First-principles data

Y3IrO6 [R-3] | HSE06 | computed minimum vertical gap between the valence and conduction bands 3.85 eV
copper titanate [P-1] | HSEsol | computed minimum vertical gap between the valence and conduction bands 3.52 eV | calculated density 5.19 g/cm^3 | energy above the convex hull of competing phases 28 meV per atom
ZnGa4Sb4Te [P1] | HSE06 | computed minimum vertical gap between the valence and conduction bands 1.03 eV
KAsTeS [Cc] | HSE06 | computed minimum vertical gap between the valence and conduction bands 1.13 eV
InSbSe [Pnma] | HSE06 | computed minimum vertical gap between the valence and conduction bands 1.49 eV
Sc2SeS2 [Immm] | r2SCAN | computed minimum vertical gap between the valence and conduction bands 1.91 eV
KSe3 [C2] | HSE06 | computed minimum vertical gap between the valence and conduction bands 1.21 eV | computed band gap with SOC 1.13 eV
PdAsSe [Pbcn] | HSE06 | computed minimum vertical gap between the valence and conduction bands 1.26 eV